DFT (r2SCAN) gives Bi substituting for Se (next to 4 Cd) in Cd3ZnS2Se2 (P3m1) (1 in 8) a lattice parameter a of 4.143 Å, a cell parameter along the c axis of 13.98 Å, an avg. dopant–NN distance (4 neighbors) of 2.804 Å and a change in cell volume per atom of 1.412 %.
DFT (r2SCAN) predicts that Si substituting for Sn in CdSnPSb (P1) (1 in 10) has a lattice parameter a of 6.228 Å, a cell length b of 6.232 Å, a cell parameter along the c axis of 7.411 Å, an avg. dopant–NN distance (4 neighbors) of 2.443 Å and a change in cell volume per atom of -1.594 %.